First-principles data

We ran r2SCAN+U on AgNiO4 in #2 and found that its elastic constant (C11) is 241 GPa, its elastic constant (C12) is 109 GPa, its elastic constant (C13) is 82.3 GPa, its elastic constant (C22) is 233 GPa, its elastic constant (C23) is 86.2 GPa and its elastic constant (C33) is 167 GPa.